DFT results

Q: What does DFT-PBEsol give for HfGe2Si3N8 (No. 6)?
A: The static dielectric constant ε0 is 11.5.

Task: estimate the DFT-PBEsol result for cubic perovskite SrTiO3 (at 8 GPa).
Answer: static dielectric constant ε0 269.0
When SrTiO3 (cubic, Pm-3m) at ambient pressure is measured, the static permittivity is 300.